Calculated properties

## pseudomorphic Cu on Au(110)
r2SCAN+rVV10 results
remark: this method missed its lab check on wetting; two layers have merged into one denser, buckled layer; a form with a torn or sheared substrate is lower
energy cost per atom of growing monolayer 2 from strain-free bulk metal: 0.51 eV

## Fe lattice-matched in-plane to an Ag(110) substrate
rev-vdW-DF2 results
remark: the same calculation in r2SCAN+rVV10 missed its lab check on wetting; two layers have merged into one denser, buckled layer
energy cost per atom of growing monolayer 2 from strain-free bulk metal: 0.52 eV
energy cost per atom of growing monolayer 3 from strain-free bulk metal: -0.16 eV

## Co lattice-matched in-plane to an Pd(110) substrate
RPBE results
remark: the same calculation in r2SCAN+rVV10 missed its lab check on wetting; the slab's magnetism may be an artefact
energy cost per atom of growing monolayer 2 from strain-free bulk metal: 0.57 eV
ΔE_bury per atom (first ML beneath one substrate layer): -0.17 eV

## Pt lattice-matched in-plane to an Au(110) substrate
r2SCAN+rVV10 results
remark: this method missed its lab check on wetting; two layers have merged into one denser, buckled layer
energy cost per atom of growing monolayer 2 from strain-free bulk metal: -0.02 eV
energy cost per atom of growing monolayer 3 from strain-free bulk metal: 0.17 eV

## pseudomorphic Ir/ZrN(100) with a clean substrate surface
RPBE results
remark: the same calculation in r2SCAN+rVV10 missed its lab check on wetting; a stack has a lower form in a 2×2 cell
energy cost per atom of growing monolayer 2 from strain-free bulk metal: 0.56 eV
energy cost per atom of growing monolayer 3 from strain-free bulk metal: -0.10 eV

## Au lattice-matched in-plane to an Zn(0001) substrate
RPBE results
remark: the same calculation in r2SCAN+rVV10 missed its lab check on wetting; a layer relaxed to another structure in this method
energy cost per atom of growing monolayer 2 from strain-free bulk metal: 0.19 eV

## pseudomorphic Ni on Au(110)
RPBE results
remark: the same calculation in r2SCAN+rVV10 missed its lab check on wetting; two layers have merged into one denser, buckled layer; includes a change of the substrate itself; a form with a torn or sheared substrate is lower
energy cost per atom of growing monolayer 2 from strain-free bulk metal: 0.82 eV

## Rh lattice-matched in-plane to an Pd(100) substrate
r2SCAN+rVV10 results
remark: this method missed its lab check on wetting; the program warned about an electronic state; the slab's magnetism may be an artefact
energy cost per atom of growing monolayer 2 from strain-free bulk metal: 0.00 eV
energy cost per atom of growing monolayer 3 from strain-free bulk metal: 0.04 eV